Simulation summary

Compound, Symmetry, System, measured, Theory, Remark, Result
K2NiF4-type dicalcium silicate(100) surface, -, 7.1 Å film, -, r2SCAN+D3(BJ), -, ionization energy 4.2 eV
Mg2RhAu, P4/mmm, -, -, SG4, -, "near-Fermi-level density of states (DOS, window half-width ≈ 0.4 eV) 0.287 states/eV per atom"
BaMg₂AgGe, "I4mm, #107", "germanium-site silicon (Si_{Ge}), 1 in 5", -, DFT-HSE06, -, "near-Fermi-level density of states (DOS, window half-width ≈ 0.4 eV) 0.364 states/eV per atom"
RbIn₅S₈, "C2/m, #12", "sulfur-site arsenic (As_{S}) (site 2 of 4), 6.25% As", -, DFT (LDA), -, theoretical largest gap near E_F 0.802 eV; theoretical occupied-unoccupied gap 0.000 eV
Chevrel-phase Mo₃Se₄, -, "selenium-site boron (B_{Se}) (3-fold site), 1 in 16", -, DFT-r2SCAN, -, substitutional energy 3.4 eV
TaNb₄VC₃, "P3m1, #156", "neutral tantalum self-interstitial (Taᵢ), 36-atom cell, from the pure elements", -, DFT-HSE06, doubtful: it includes the strain energy of another functional's geometry, formation energy E_f 7.5 eV
Hf₂GaN, "R3m, #160", "neutral gallium on the hafnium site (Ga_{Hf}) (site 1 of 2), 28-atom cell, from the pure elements", -, DFT-PBEsol, -, formation energy E_f 2.8 eV
Pb₂SnSe₂Te, "P3m1, #156", "tin-site antimony (Sb_{Sn}), 1 in 4", -, r2SCAN+rVV10, -, substitutional energy 1.1 eV
ordered W₁.₅Mo₁.₅Al, "R32, #155", -, -, DFT (LDA), -, "near-Fermi-level density of states (DOS, window half-width ≈ 0.2 eV) 0.451 states/eV per atom"
Ba4Ge2O, P21/m, -, -, DFT-r2SCAN, -, a-axis length 7.907 Å; cell length b 7.436 Å; c-axis length 8.541 Å; β (conventional cell) 104.0 deg
Ta₂Pd, "P4/nmm, #129", "neutral tantalum vacancy (V_{Ta}) (next to 1 Pd and 13 Ta), 24-atom cell, Ta-rich", -, mBEEF, doubtful: it includes the strain energy of another functional's geometry, formation energy E_f 3.5 eV
MoP2, Cmc21, "As substituting for Mo, 8.33% As", -, DFT-r2SCAN, -, a-axis length 3.194 Å; cell length b 11.30 Å; c-axis length 5.011 Å; mean dopant-site bond length (CN = 7) 2.658 Å; relative variation of the volume per atom 2.142 %
YRu₂GeSi, -, "(100) slab, about 8 Å thick", -, DFT-HSE06, -, theoretical VBM–CBM gap 0.0 eV
CuAl3, R-3m, "(11-20) surface, 7.0 Å film", -, optB86b-vdW, -, "near-Fermi-level density of states (DOS, window half-width ≈ 0.2 eV) 0.354 states/eV per atom"
CsRbSn2O3, R-3m, "P substituting for O, 1 in 12", -, DFT-r2SCAN, -, a-axis length 6.285 Å; c-axis length 16.26 Å; mean dopant-site bond length (CN = 2) 2.480 Å; relative variation of the volume per atom 6.229 %
NiAg₈, "I4/mmm, #139", -, -, EAM (force field), -, volume 17 Å³/atom
Ga2AlNAs2, Cm, "(010) surface, 5.6 Å film", -, r2SCAN+SOC, -, theoretical minimum direct band gap 1.150 eV
TiMoN, I41md, "(110) surface, 7.4 Å film", -, DFT (LDA), doubtful: it includes the strain energy of another functional's geometry, surface energy 3.1 J/m^2
Mg₂SnGeN₄, "Pc, #7", "magnesium-site copper (Cu_{Mg}) (site 1 of 2), 25% Cu", -, WC, -, total magnetic moment per cell 1 μ_B; maximum site-projected spin moment 0.466 μ_B
Mo4Pd5Pt3, C2, -, -, rMS-RPBEl, doubtful: it includes the strain energy of another functional's geometry, enthalpy of mixing ΔH_mix from the Immm end members MoPt₂ and MoPd₂ -18.27 meV atom⁻¹
CoOsF6, R-3, "(11-20) surface, 10.4 Å film", -, HISS, -, maximum site-projected spin moment 2.721 μ_B
Zr₆CoIn₂, "P-62m, #189", -, -, DFT-r2SCAN, -, a-axis length 8.106 Å; c-axis length 3.405 Å; theoretical density 7.163 g/cm3; ⟨d_NN⟩ 2.830 Å; mean bond length at the Zr site for 2-fold coordination 2.806 Å
lacunar spinel V₄GaSe₈(001) surface, "F-43m, #216", 5.0 Å film, -, DFT-r2SCAN, doubtful, maximum site-projected spin moment 1.772 μ_B
TaVCuPtPd₁₂, "Immm, #71", -, -, DFT-r2SCAN, -, theoretical VBM–CBM gap 0.0 eV
Ba₂Cu₃O₅(010) surface, "Immm, #71", 3.9 Å film, -, DFT-HSE06, doubtful: it includes the strain energy of another functional's geometry, surface energy 0.5 J/m^2
BaBi₄O₆Br₂, "I4/mmm, #139", "oxygen-site nitrogen (N_{O}) (next to 2 Bi), 1 in 12", -, OFR2, -, "near-Fermi-level density of states (DOS, window half-width ≈ 0.4 eV) 0.187 states/eV per atom"
copper antimony disulfide, "P-1, #2", "neutral antimony vacancy (V_{Sb}), 32-atom cell", "undoped CuSbS2 (phase not stated): band gap = 1.55 eV (300 K, indirect, optical absorption)", r2SCAN+D3(BJ)-ATM, -, theoretical largest gap near E_F 1.153 eV; theoretical occupied-unoccupied gap 0.000 eV
Y₃Sc₂GaN₆, "Cm, #8", "neutral gallium on the scandium site (Ga_{Sc}) (site 1 of 2), 36-atom cell, from the pure elements", -, DFT-PBEsol, -, formation energy E_f 4.2 eV
TaRuCo, "P6₃/mmc, #194", -, -, MACE-MPA-0 (machine-learned potential), -, volume 14 Å³/atom
cubic magnesium germanide, -, "magnesium-site rhenium (Re_{Mg}), 1 in 16", -, DFT-PBEsol, "doubtful: the moment doesn't fit the electron count, so bands are partly filled on this k-mesh", total magnetic moment per cell 1.389 μ_B; maximum site-projected spin moment 0.766 μ_B
AsNbO₄, "Pc, #7", "oxygen-site chlorine (Cl_{O}) (site 3 of 4), 1 in 16", -, DFT-PBEsol, -, total magnetic moment per cell 1 μ_B; maximum site-projected spin moment 0.348 μ_B
La₅Ru₂Sn, "Fmmm, #69", "lanthanum-site zirconium (Zr_{La}) (4-fold site), 1 in 20", -, HSE12s, -, "near-Fermi-level density of states (DOS, window half-width ≈ 0.4 eV) 0.788 states/eV per atom"